Within PBEsol, the (100) surface of WNi3 (Pmmn) (no spin) is found to have an E_vac − EF of 5.22 eV.